formula & space group & functional & result \\
\hline
cubic TaW7 & Im-3m, No. 229 & r2SCAN meta-GGA & mean linear thermal expansion (100 K) 2.9 ppm/K; mean linear thermal expansion (200 K) 4.1 ppm/K; mean linear thermal expansion (300 K) 4.4 ppm/K; mean linear thermal expansion (400 K) 4.5 ppm/K; mean linear thermal expansion (500 K) 4.5 ppm/K; mean linear thermal expansion (700 K) 4.5 ppm/K \\
Ti7VN8 & Fm-3m & r2SCAN meta-GGA & mean linear thermal expansion (1000 K) 9.1 ppm/K; mean linear thermal expansion (1300 K) 9.3 ppm/K \\
cubic Hf3NZn3 & Fd-3m, No. 227 & r2SCAN meta-GGA & mean linear thermal expansion (100 K) 6.7 ppm/K; mean linear thermal expansion (200 K) 9.2 ppm/K; mean linear thermal expansion (300 K) 10.1 ppm/K; mean linear thermal expansion (400 K) 10.5 ppm/K; mean linear thermal expansion (500 K) 10.8 ppm/K; mean linear thermal expansion (700 K) 11.1 ppm/K \\
Cu7Ag & Fm-3m & r2SCAN meta-GGA & mean linear thermal expansion (100 K) 11.1 ppm/K; mean linear thermal expansion (200 K) 15.1 ppm/K; mean linear thermal expansion (300 K) 16.1 ppm/K; mean linear thermal expansion (400 K) 16.5 ppm/K; mean linear thermal expansion (500 K) 16.6 ppm/K; mean linear thermal expansion (700 K) 16.8 ppm/K \\
AlB2-type tantalum diboride & P6/mmm, No. 191 & r2SCAN meta-GGA & mean linear thermal expansion (1000 K) 9.4 ppm/K; mean linear thermal expansion (1300 K) 9.6 ppm/K \\
face-centered cubic platinum & - & r2SCAN meta-GGA & mean linear thermal expansion (1000 K) 10.5 ppm/K; mean linear thermal expansion (1300 K) 10.7 ppm/K \\
forsterite (magnesium orthosilicate) & Pnma, No. 62 & r2SCAN meta-GGA & mean linear thermal expansion (1000 K) 12.0 ppm/K; mean linear thermal expansion (1300 K) 12.2 ppm/K \\
ZrWO4 & I41/amd & r2SCAN+U & mean linear thermal expansion (1000 K) 9.5 ppm/K; mean linear thermal expansion (1300 K) 9.6 ppm/K \\